PET-OMat-S (machine-learned potential) predicts that a neutral gold monovacancy (V_Au) in AuAg (space group P-3m1) (36-atom supercell, Au-rich conditions) has a formation energy of 0.54 eV.
PET-OMat-S (machine-learned potential) gives a neutral Ti vacancy (next to 12 Fe and 4 Ti) in Ti3Fe8Pt (space group P3m1) (36-atom cell, from the pure elements) a formation energy of 3.52 eV.